Simulation summary

* amorphous In-Ga-Zn oxide (In:Ga:Zn = 2:1:2), O atom (bonded to 1 In, 1 Ga and 1 Zn; 3.96 Å from the defect) at interstitial H (charge +1; as a hydroxyl; nearest metals Zn at 2.4 Å, Zn at 2.5 Å, Zn at 2.5 Å, In at 2.6 Å and In at 3.0 Å): HSE06 on r²SCAN geometries (remark: such values missed their lab check; a learned potential made the glass; includes a lasting rearrangement of the glass) ¹⁷O quadrupole coupling C_Q (eQV_zz/h) 5.15 MHz